According to r²SCAN with HSE06's shift, indium aluminum zinc oxide glass (Al/(In+Al+Zn) = 0.35, Zn/(In+Al+Zn) = 0.08) (remark: a learned potential made the glass) has a refractive index at 633 nm of 1.964.
According to r²SCAN with HSE06's shift, SiN glass (atomic ratio Si:N = 59:41, 2.619 g/cm3) (remark: a learned potential made the glass; this method failed a lab check: refractive index) has a refractive index at 633 nm of 2.906.
According to r²SCAN with HSE06's shift, amorphous Sn79Zn14In7 oxide (remark: a learned potential made the glass) has a refractive index at 633 nm of 2.100.
At the r²SCAN with HSE06's shift level, Si0.798N0.202:H glass (11 at.% H, 2.318 g/cm3) (remark: a learned potential made the glass; this method failed a lab check: refractive index) shows a refractive index at 633 nm of 3.685.
At the r²SCAN with HSE06's shift level, indium magnesium tin oxide glass (Mg/(In+Mg+Sn) = 0.19, Sn/(In+Mg+Sn) = 0.15) (remark: a learned potential made the glass) shows a refractive index at 633 nm of 2.056.
At the r²SCAN with HSE06's shift level, indium tin silicon oxide glass (Sn/(In+Sn+Si) = 0.2, Si/(In+Sn+Si) = 0.06) (remark: a learned potential made the glass) shows a refractive index at 633 nm of 2.101.
At the r²SCAN with HSE06's shift level, zinc hafnium magnesium oxide glass (Hf/(Zn+Hf+Mg) = 0.24, Mg/(Zn+Hf+Mg) = 0.15) (remark: a learned potential made the glass) shows a refractive index at 633 nm of 1.974.
According to r²SCAN with HSE06's shift, zinc gallium tin oxide glass (Ga/(Zn+Ga+Sn) = 0.16, Sn/(Zn+Ga+Sn) = 0.14) (remark: a learned potential made the glass) has a refractive index at 633 nm of 2.030.